Ta2CrIr (P4/mmm) was studied in PBEsol+DMFT, where its highest long-lived on-site d-electron moment in the paramagnetic (PM) phase equals 0.055 μB, its maximum instantaneous local moment of a d shell equals 1.738 μB and its quasiparticle mass enhancement equals 1.029.
Within r2SCAN, AgPt₃Mo₄ (Cmm2) is found to have a density of states within about 0.2 eV of the Fermi energy of 0.647 states/eV per atom.
Within HSE06, Zn₅Pd (P6̄2m) is found to have a density of states within about 0.2 eV of the Fermi energy of 0.225 states/eV per atom.
Zn8S3SeTe4 (P3m1) was studied in PET-OMat-S (machine-learned potential), where its elastic stiffness constant C44 equals 17.19 GPa, its Poisson's ratio (Hill) equals 0.311, its aggregate compressional wave velocity V_P equals 3.970 km s⁻¹, its isotropic aggregate V_S equals 2.078 km s⁻¹ and its elastic-constant Debye temperature T_D equals 235.8 K.
GaInAsP (P4̄m2) (+0.75% uniaxial strain along [001]) was studied in PBEsol, where its lowest ω_opt(Γ) (< 0 if imaginary) equals 48.14 cm-1.
Mo₄Ti₃ (R3m) was studied in PBEsol, where its elastic stiffness constant C33 equals 295.4 GPa, its elastic stiffness constant C44 equals 69.52 GPa, its Poisson's ratio (Hill) equals 0.354, its aggregate compressional wave velocity V_P equals 5.906 km s⁻¹, its isotropic aggregate V_S equals 2.804 km s⁻¹ and its elastic-constant Debye temperature T_D equals 377.4 K.
Within HSE06, W₂C (P3̄1m) is found to have a calculated energy gap of 0.00 eV. Experiment gives W2C (hexagonal) a band gap of 0 eV (a metal, no gap).
D019 SnNi₃ (+0.8% biaxial strain in the (0001) plane) was studied in HSE06 (remark: without LO-TO splitting), where its top zone-centre optical mode equals 264 cm-1.
Within r2SCAN, rock-salt CaO (Fm-3m) is found to have a calculated energy gap of 4.19 eV. As measured, CaO (Fm-3m) has a band gap of 7.0 eV (NaCl type, approximate value).
Within r2SCAN, CoN (F4̄3m) (-4.5% uniaxial strain along [110]) is found to have a lowest ω_opt(Γ) (< 0 if imaginary) of 627.3 cm-1.
NbAl (Fd-3m) (on the lattice of WAl) was studied in LDA, where its lowest ω_opt(Γ) (< 0 if imaginary) equals 220.0 cm-1.
Zr₃GeO₈ (I4̄2m) (+2.25% shear strain between [001] and [110]) was studied in HSE06, where its calculated E_g^dir equals 5.924 eV.
GaZnLa (Imm2) was studied in PBEsol, where its compression modulus equals 62 GPa.
Within r²SCAN+D4, AlGaIn₃N₅ (R3m) is found to have a calculated energy gap of 0.48 eV.
SiGe2P3 (P-1) was studied in r²SCAN+D3(BJ), where its atomic volume equals 21.2 Å³ per atom.
Co2FeAl (Fm-3m) (-3.6% uniaxial strain along [001]) was studied in EAM (force field), where its atomic volume equals 12.1 Å³ per atom.
GaAgCa₂ (Fm3̄m) was studied in HSE06, where its lowest ω_opt(Γ) (< 0 if imaginary) equals 62.52 cm-1.
CrAs₂ (C2/m) (+3% uniaxial strain along [001]) was studied in PET-OMat-S (machine-learned potential), where its E(ε) − E(0) equals 8.701 meV atom⁻¹ and its tension-positive uniaxial stress equals 5.898 GPa.
LiNaRb₂Br₄ (P4mm) was studied in HSE06, where its mass density equals 3.112 g cm⁻³, its mean nearest-neighbour distance equals 2.857 Å, its lattice parameter along the a axis equals 5.211 Å, its c equals 10.23 Å, its avg. distance from Li to its 5 NNs equals 2.665 Å and its avg. distance from Na to its 5 NNs equals 2.825 Å.
Within HSE06, Ti₂SSe₂Te (P3m1) is found to have a density of states within about 0.2 eV of the Fermi energy of 0.180 states/eV per atom.
NaRh3B (P6/mmm) was studied in r²SCAN+SOC (remark: doubtful), where its density of states within about 0.2 eV of the Fermi energy equals 0.915 states/eV per atom.
MgZrRu4 (F-43m) was studied in r2SCAN, where its atomic volume equals 16.0 Å³ per atom.
Within DD-r²SCANH, KBaAs (F-43m) is found to have a calculated energy gap of 2.07 eV.
SrSnS3 (C2/m) was studied in AM05, where its enthalpy of formation equals -0.96 eV/atom.
YInO3 (Cm) was studied in PBEsol, where its m_e* equals 0.32 m_0.
Within HSE06, ordered Ta₀.₅Nb₀.₅V₂ (F4̄3m) (on the lattice of ZrNbV4) is found to have a density of states within about 0.2 eV of the Fermi energy of 1.432 states/eV per atom.
Within PET-OMat-S (machine-learned potential), GaNi₂Hf₃ (P4/mmm) is found to have a compression modulus of 127 GPa.
Ga₆InP₅As₂ (R3m) (-0.75% uniaxial strain along [11-20]) was studied in PBEsol, where its E(ε) − E(0) equals 0.457 meV atom⁻¹ and its tension-positive uniaxial stress equals -0.911 GPa.
Within PET-OMAD-S (machine-learned potential), Be₂CaP₂ (P3̄m1) is found to have an enthalpy of formation of -0.77 eV/atom.
Within PET-OMAD-S (machine-learned potential), hexagonal diamond Si (+1.5% biaxial strain in the (10-10) plane) is found to have an E(ε) − E(0) of 5.050 meV atom⁻¹ and a mean in-plane normal stress in the tension-positive convention of 2.661 GPa.
Ga₂Mg₂Se₅ (P3̄m1) was studied in r²SCAN+D3(BJ), where its hole effective mass (harmonic mean over directions) equals 0.628 m_0.
Within PBEsol, Hf2ZnGa (Amm2) is found to have a density of states within about 0.2 eV of the Fermi energy of 0.744 states/eV per atom, an average v_F of 4.064 10⁵ m/s, a Hill shear modulus of 69.37 GPa, an E_VRH of 176.5 GPa, a Drude ħω_p (rms average over x, y and z) of 4.749 eV and an orientationally averaged ρλ figure of merit of 10.93 10⁻¹⁶ Ω m².